Simulation summary

| Crystal | System | Functional | Remark | Result |
|---|---|---|---|---|
| InGaZnO$_4$ with an amorphous structure | Zn atom (with a share of the trapped electrons; neighbours O at 2.08, 2.15, 2.22 and 2.23 Å; nearest metal In at 2.56 Å; 4.61 Å from the defect) at interstitial H (charge -1; as a hydroxyl; nearest metals Ga at 2.3 Å, In at 2.4 Å, Ga at 2.4 Å, Ga at 2.6 Å and In at 3.0 Å) | HSE06 on r²SCAN geometries | such values missed their lab check; a learned potential made the glass; metals trap two of the electrons, and in HSE06 such forms are almost never as stable as charge +1; includes a lasting rearrangement of the glass | ⁶⁷Zn NQCC (C_Q) -13.3 MHz; electric-field-gradient (EFG) asymmetry η 0.05 |
| amorphous InZnO_x (In/Zn = 1/3) | Zn atom (bonded to 4 O; 2.69 Å from the defect) (the lower in coupling of 2 such) at an O vacancy holding one H (charge +1; as H on metal; the missing O was bonded to 2 In and 1 Zn; nearest metals Zn at 1.8 Å, In at 2.1 Å, Zn at 2.7 Å, In at 2.7 Å and Zn at 2.9 Å) | LAK on r²SCAN geometries | such values missed their lab check; a learned potential made the glass; includes a lasting rearrangement of the glass | ⁶⁷Zn NQCC (C_Q) -24.2 MHz |